Calculated properties

F⁻-induced Si–O bond scission in Si(CH$_{3}$)$_{2}$(OH)–OSiH$_{3}$ (low-k SiCOH cluster model) in aqueous solution, associative pathway, 3 additional explicit waters, etchant concentration 1 mol/L / PBE0-D3(BJ)/SMD//B3LYP-D4 (remark: this method missed its lab check) / complexation free energy at 25 °C (reactant complex minus separated reactants) 25.3 kJ/mol / Gibbs energy of activation Δ‡G for TS1 measured from the isolated reactants (formation of the Si-F bond, 25 °C) 73.0 kJ/mol / relative Gibbs energy of the intermediate adduct (25 °C, separated reactants taken as zero) 70.5 kJ/mol / Gibbs free energy change ΔG on going from the separated reactants to the second TS (Si–O scission) at 25 °C 82.1 kJ/mol / relative Gibbs energy of the post-reaction complex (25 °C, separated reactants as zero) 34.4 kJ/mol
amorphous ternary oxide containing indium and zinc in a mole ratio of 1 to 5, Zn atom (bonded to 4 O at 1.95 to 2.07 Å), undefected host, quenched structure no. 1 / r²SCAN (remark: such values missed their lab check; a learned potential made the glass) / ⁶⁷Zn C_Q 25.3 MHz / asymmetry parameter of the nuclear quadrupole interaction 0.61
single Si vacancy at the Si-terminated (021) surface of C49 TiSi$_{2}$, unreconstructed / PBEsol + transition-state theory with r²SCAN vibrations (remark: the same calculation in r2SCAN missed its lab check on pure metals' adatoms; another, rearranged cut of this plane is lower; this ideal face wouldn't be stable in equilibrium) / log10 of the surface-defect hopping diffusivity in cm²/s at 300 °C, transverse to [100] -14.2 / common logarithm of the surface mass-transport product δD (cm³/s) across [100] in stoichiometric material at 100 °C -35.0 / common logarithm of the surface mass-transport product δD (cm³/s) across [100] in stoichiometric material at 300 °C -26.4 / common logarithm of the surface mass-transport product δD (cm³/s) across [100] in stoichiometric material at 400 °C -24.0
AlHBr$_{2}$ adsorbed on the Mo(110) surface / optB88-vdW//rev-vdW-DF2 (remark: the same calculation in rev-vdW-DF2 missed its lab check; some starts fell apart, so it may be short-lived) / chemisorption or physisorption energy (negative if bound) -2.86 eV / ΔE$_{f}$ (vs. Al(s), HBr(g), H$_{2}$(g)) -4.74 eV
PH3 adsorbed on Ir(111) / r²SCAN+rVV10//rev-vdW-DF2 (remark: the same calculation in rev-vdW-DF2 missed its lab check on binding energies; some starts fell apart, so it may be short-lived) / adsorption Gibbs free energy ΔG$_{ads}$(T, p) at T = 200 °C and p = 10 Pa, harmonic approximation -1.02 eV / adsorption Gibbs free energy ΔG$_{ads}$(T, p) at T = 300 °C and p = 10 Pa, harmonic approximation -0.80 eV / adsorption Gibbs free energy ΔG$_{ads}$(T, p) at T = 400 °C and p = 10 Pa, harmonic approximation -0.57 eV
freestanding anatase (I41/amd) TiO$_{2}$ (112) slab with 10 cation layers, adsorbate-free / LDA on r²SCAN+rVV10 geometries (remark: not checked against measurements) / surface formation energy (mean of both faces) 1.09 J m⁻² / vacuum-level difference ΔE$_{vac}$ between the two sides (absolute value) 0.01 eV
R3m-structured InGaZnO$_{4}$ with 4.9×10²⁰ Al atoms per cubic centimeter in place of 4% of its Ga atoms, crystalline, Ga and Zn in distinct layers, ordered neutral dopants, lattice constants fixed at pristine r2SCAN values, SOC neglected / LAK on r²SCAN geometries (remark: the same calculation in HSE06 missed its lab check) / calculated doping-induced band gap change between the host-like band edges 0.020 eV
diamond cubic elemental silicon (#227), complex formed by tellurium at a substitutional site and boron at a substitutional site (TeSi–BSi), charge +1, C3v symmetry, local vibrational mode: the only one, 2-fold degenerate / r²SCAN / harmonic vibrational frequency shift on substituting ¹⁰B for the defect's ¹¹B 24.9 cm^-1
free-standing (101) slab of polar orthorhombic (Pca21) ZrO$_{2}$ with 8 cation layers, polar c axis, coverage of 3 HCl per 37 Å² on each face / r²SCAN+rVV10 (remark: not checked against measurements; includes the effect of the field from its faces' net charge; it may have no barrier to the lower form; only metastable) / surface excess energy per unit area relative to the parent crystal and gaseous HCl at 0 K, averaged over both sides 0.032 J m⁻² / ΔE vs. bulk m-phase (P21/c) and free HCl at 0 K 44.1 meV per cation / E$_{ads}$ per HCl on the clean slab (negative if exothermic) -1.628 eV / energy relative to the most stable structure found for this film 93 meV per cation
HCl* on the Mo/N-terminated β-Mo$_{2}$N(001) surface / r²SCAN+rVV10//rev-vdW-DF2 (remark: the same calculation in rev-vdW-DF2 missed its lab check; some starts fell apart, so it may be short-lived) / chemisorption or physisorption energy (negative if bound) -0.52 eV
amorphous Al$_{2}$O$_{3}$ film surface with an areal OH density of 7.2/nm², reaction [C2H5O]* + Mo(PhEt)2 → [C2H5O]Mo(PhEt)* + PhEt (Mo(PhEt)2 = bis(ethylbenzene)molybdenum) at a full inhibitor layer of ethanol (bound by EtOH + OH* → C2H5O* + H2O; 5.4 per nm²), less one molecule per cell,, in-plane cell area 1.11 nm², pressure of the gas 10 Pa / transition-state theory on optB88-vdW//r²SCAN+rVV10 (remark: not checked against measurements; crowded by its periodic images; from a constrained structure, not a true saddle; one patch of a glass that a learned potential made; the separated products may be too high; the slab has a lower form; the top may be a constrained point on the way into the layer; with estimated vibrations) / log10 of the net rate per site in s⁻¹ at 150 °C, for this reaction in the absence of competing ones -24.5 / log10 of the net rate per site in s⁻¹ at 250 °C, for this reaction in the absence of competing ones -20.2 / log10 of the net rate per site in s⁻¹ at 350 °C, for this reaction in the absence of competing ones -17.3
reaction CHCHCHCHC* + O* → CHCHCCHC* + OH* on the Co(0001) surface / harmonic transition-state theory on r²SCAN+rVV10//rev-vdW-DF2 (remark: the same calculation in rev-vdW-DF2 missed its lab check on barriers; its magnetic state may differ from rev-vdW-DF2's) / log₁₀(k$_{1}$/s⁻¹), forward step, per site with θ = 1 for each adsorbed reactant, T = 200 °C 1.9 / log₁₀(k$_{1}$/s⁻¹), forward step, per site with θ = 1 for each adsorbed reactant, T = 300 °C 3.9 / log₁₀(k$_{1}$/s⁻¹), forward step, per site with θ = 1 for each adsorbed reactant, T = 400 °C 5.3 / log10 of the site-normalized backward rate constant in s⁻¹ at unit coverages, 300 °C 5.5
low-density a-InGaZnO$_{4}$ model with ρ = 5.53 g·cm⁻³, O atom (neighbours Ga at 1.90 Å (which has 4 O), Zn at 2.03 Å (4 O), Zn at 2.05 Å (4 O), Zn at 2.08 Å (4 O)), quenched structure 3, no defects, broadening of 1 eV, energy axis shifted so the ZnO peak matches experiment / r²SCAN with a full core hole (remark: not checked against measurements; a learned potential made the glass) / O K-edge absorption cross section at the 1st of 2 peaks 1.20 Mb / maximum cross-section σ$_{max}$ of O K-edge absorption peak 2 of 2 0.76 Mb
amorphous Ga$_{2}$O$_{3}$ with one O atom replaced by N, O position with first-shell Ga at 1.86, 1.90, 1.92 Å in the undefected host, E$_{F}$ at the CB minimum, (1/2)N$_{2}$ and (1/2)O$_{2}$ as energy references / r²SCAN (remark: a learned potential made the glass; not checked against measurements, and a related check on crystals missed; a single hole may be bound too weakly; one site in one model) / formation energy in charge state 0 4.84 eV
cubic Cu (copper) (#225), free-standing 0.85 nm diameter [111] nanowire, 31 atoms/cell / PBEsol on rescaled r²SCAN geometries (remark: not checked against measurements) / E − E$_{bulk}$ per atom at 0 K 0.679 eV atom⁻¹ / (E − E$_{bulk}$)/A at 0 K (A the nominal surface area) 2.05 J m⁻²
amorphous SiO2 with 4.1 OH per nm², Si atom (in a molecule with no bond to the surface; bonded to C and 3 Cl) of intact adsorbed Si(nPr)Cl3, coverage 0.69 per nm² / HSE06 ΔSCF on r²SCAN+rVV10 geometries (remark: its lab check passed, but had no case like this; one small patch, and a learned potential made the glass; the surface is metastable, as it has a lower form) / Si 2p3/2 XPS binding energy referred to the vacuum level of the surface before adsorption and calibrated to a single measured peak 108.61 eV / Si 2p3/2 binding energy shift relative to the substrate peak -0.30 eV
an isolated pair of neutral B and Pb atoms, lowest electronic state found, spin-unrestricted / scalar-relativistic r²SCAN / net number of unpaired electrons at 1.1 Å 1 / net number of unpaired electrons at 1.2 Å 1 / net number of unpaired electrons at 1.3 Å 1 / net number of unpaired electrons at 1.4 Å 1 / net number of unpaired electrons at 1.5 Å 1 / net number of unpaired electrons at 1.6 Å 1
4H-carborundum (#186), tungsten interstitial defect ($\mathrm{W_{i}}$), N↑ − N↓ equivalent to 0 μB at q = +2 and 1 μB at q = +1 / HSE / (+1/+2) thermodynamic transition level above the valence band edge 1.21 eV / (+1/+2) thermodynamic transition level below the conduction band edge 1.93 eV
CrB-type HfAl, single-crystalline, (100) top surface, I ∥ [001], specularity parameter p = 0 at all surfaces / r²SCAN + a Boltzmann size-effect model (remark: not checked against measurements; its bulk resistivity comes from a calculation that missed its lab check) / electrical resistivity as a 5 nm thin film at 295 K 51.3 micro-ohm cm / electrical resistivity as a 10 nm thin film at 295 K 44.3 micro-ohm cm / electrical resistivity as a 20 nm thin film at 295 K 40.4 micro-ohm cm
gas-phase reaction ZnHCl → Zn + HCl / transition-state theory on ωB97M(2)//PBE0-D3(BJ) (remark: not checked against measurements; the program warned about an electronic state) / log10 k$_{uni}$ (s⁻¹) in the high-pressure limit at 200 °C -18.9 / log10 k$_{uni}$ (s⁻¹) in the high-pressure limit at 300 °C -13.1 / log10 k$_{uni}$ (s⁻¹) in the high-pressure limit at 400 °C -9.0
bixbyite indium sesquioxide, complex formed by an oxygen interstitial and a tin substitutional on indium ($\mathrm{O_{i}}$–$\mathrm{Sn_{In}}$), charge -1, on the In site with 6 O at 2.13 to 2.23 Å, atom: O with 1 Sn at 2.06 Å, 3 In at 2.15 to 2.31 Å and 6 O at 2.49 to 2.65 Å, part of the defect / r²SCAN / ground-state partial charge on oxygen from Bader analysis -1.27 e / change in O Bader charge relative to the perfect crystal 0.02 e
dissociation of adsorbed NH$_{3}$ into adsorbed NH$_{2}$ and H on CH-precovered Ru(0001) (9.8 CH per nm²), periodic surface cell of 1.02 square nanometres / r²SCAN+rVV10//rev-vdW-DF2 (remark: not checked against measurements) / ΔE of reaction with adsorbates at infinite separation -0.12 eV
gas-phase reaction SiI3OH → SiI2OH + I / CCSD(T)//PBE0-D3(BJ) (remark: not checked against measurements) / 298 K enthalpy of reaction 289.2 kJ/mol
amorphous indium gallium zinc oxide with an atomic ratio of In:Ga:Zn = 3:1:1, 12 O atoms (those within 4 Å of the defect) at an O vacancy (charge +2; the missing O was bonded to 2 In, 1 Ga and 1 Zn; nearest metals Zn at 2.1 Å, In at 2.5 Å, In at 2.5 Å, Ga at 2.7 Å and In at 3.5 Å) / r²SCAN (remark: not checked against measurements; a learned potential made the glass; includes a lasting rearrangement of the glass; without the cell's charged background, about 0.2 eV higher per unit of positive charge) / average initial-state O 1s BE shift vs. the same atoms in the defect-free cell 0.13 eV